DFT (PBE) gives hexagonal Mg2Ni (remark: doubtful: it includes the strain energy of another functional's geometry) a ΔH_f of -0.16 eV atom⁻¹. When it is measured, the formation enthalpy is -12.4 kcal/mol (hexagonal, 298 K).